According to r²SCAN+rVV10 with HSE06 band edges, a rhombohedral NaLuS2(10-14)/cubic Ge(100) junction has a VBO (film − the substrate) of -2.60 eV and a CBO (film − the substrate) of -0.0273 eV.
At the r²SCAN+rVV10 with HSE06 band edges level, a cubic antiperovskite Sr3BiN(100)/monoclinic TaON(100) junction shows a VBO (film − the substrate) of 1.87 eV and a CBO (film − the substrate) of -0.480 eV.
According to r²SCAN+rVV10, a film of cubic antiperovskite K3OI(100) on trigonal Ge2Sb2Te5(0001) has a work of interfacial separation of 0.593 J m-2, a minimum distance across the interface d_min of 2.07 Å and a potential step due to the interface dipole of -2.01 eV.
According to r²SCAN+rVV10, a film of cubic CoSi(100) on matlockite-type BaHBr(001) has a minimum distance across the interface d_min of 2.49 Å and a potential step due to the interface dipole of 0.559 eV.
According to r²SCAN+rVV10, a film of cubic SrF2(110) on cubic La2O3(110) has a work of interfacial separation of 1.58 J m-2, a minimum distance across the interface d_min of 2.42 Å and a potential step due to the interface dipole of 0.133 eV.
According to r²SCAN with HSE06 band edges, the Ga–InP(100) interface (remark: this method failed a lab check: a barrier's change between two contacts on one III–V crystal; this method failed a lab check: a barrier's change between two nitrides or other such compounds on Si or Ge) has a Schottky barrier to the conduction band of 0.389 eV and a Schottky barrier to the valence band of 0.947 eV. As measured, Ga on InP has a Schottky barrier for electrons of 0.6 eV (single crystal, (110) face, n-type, clean UHV-cleaved surface, I-V).
According to r²SCAN+rVV10, a film of face-centered cubic Au(111) on orthorhombic CdP2(100), coincidence cell 2 (remark: this method failed a lab check: work of separation) has a work of interfacial separation of 1.23 J m-2.
According to r²SCAN+rVV10 with HSE06 band edges, a tetragonal KAlF4(001)/InSe(0001) [P6_3/mmc] junction has a VBO (film − the substrate) of -2.02 eV and a CBO (film − the substrate) of 6.56 eV.
According to HSE06+SOC, the GaAs/In0.25Al0.4375Ga0.3125As0.0625P0.9375 heterojunction, strained to GaAs (001) has a VBO (first layer − the second layer) of 0.636 eV and a computed bandgap of the first layer of 1.30 eV.
According to r²SCAN+rVV10 with HSE06 band edges, orthorhombic CaAg(010) on rhombohedral AlF3(01-12), coincidence cell 2 (remark: this method failed a lab check: a barrier's change between two metals on one substrate) has a Schottky barrier to the conduction band of 1.82 eV and a Schottky barrier to the valence band of 8.93 eV.
At the r²SCAN+rVV10 level, Fm-3m Pt(110) on F-43m ZnSe(110) shows a minimum distance across the interface d_min of 2.40 Å and a potential step due to the interface dipole of 0.364 eV.
According to r²SCAN+rVV10, a film of body-centered cubic Ta(110) on sillenite-type Bi12SiO20(110), coincidence cell 2 has a minimum distance across the interface d_min of 1.99 Å and a potential step due to the interface dipole of 0.362 eV.
According to r²SCAN+rVV10, a film of rhombohedral CaGa2As2(20-25) on cubic Ge(111) has a work of interfacial separation of 1.45 J m-2, a minimum distance across the interface d_min of 2.42 Å and a potential step due to the interface dipole of -0.801 eV.
At the r²SCAN+rVV10 level, a film of orthorhombic ScAlN2(110) [wurtzite (10-10)] on orthorhombic GeAsSe(001), coincidence cell 2 shows a work of interfacial separation of 0.515 J m-2, a minimum distance across the interface d_min of 2.61 Å and a potential step due to the interface dipole of -0.627 eV.
At the r²SCAN+rVV10 level, a film of C11b TaNi2(110) on hexagonal ZnS(0001)A [4H polytype] (remark: this method failed a lab check: work of separation) shows a work of interfacial separation of 1.97 J m-2.
At the r²SCAN+rVV10 level, a film of full-Heusler Co2MnGe(111) on trigonal BaMg2As2(0001) (remark: this method failed a lab check: work of separation) shows a work of interfacial separation of 2.27 J m-2.